1. U5ON3 (P3m1): r2SCAN meta-GGA (remark: the magnetic order is undecided) net magnetic moment μ 0.24 Bohr magnetons per atom
2. spinel cobalt(II) orthosilicate: r2SCAN+U theoretical density 5.15 g/cm3, energy above the lowest-energy combination of other phases 25 meV/atom [expt.: density = 5.173 g/cm³ (γ (spinel), 296 K, X-ray diffraction)]